First-principles data

- CsNi2As2 (I4/mmm): r²SCAN+rVV10 ρ 5.96 g/cm³, cohesive energy 3.80 eV/atom, electronic DOS g(EF) 0.482 per eV per atom
- CsPb26Se26F (Fm-3m): r2SCAN V/N 29.5 A^3/atom
- NaMg₁₅Hf₁₅MoB₆₄ (P6/mmm): PBEsol computed energy band gap 0.00 eV
- ReIr₂ (Cmcm): r2SCAN current spin polarization P (majority minus minority) 0.00 %, ħω_p (minimum over directions) 3.91 eV, largest principal plasma frequency 7.49 eV, product of bulk resistivity and electron mean free path 9.4 10⁻¹⁶ Ω m², resistivity–mean free path product along the most favorable axis 6.1 10⁻¹⁶ Ω m², resistivity × electron MFP, worst axis 22.0 10⁻¹⁶ Ω m²
- CuZn₃B₆O₁₃ (Cm): r²SCAN+U (remark: the magnetic order is undecided) magnetic moment per atom 0.04 μB per atom
- Tl₂CdO₂ (R3̄m): HSEsol magnetic moment per atom 0.00 μB per atom
- NaBi3O3SICl (Pmma): r²SCAN+rVV10 E_form -1.24 eV/atom
- Sc₁₆O₁₅ (R3̄m): r²SCAN+rVV10 bulk modulus B 186 GPa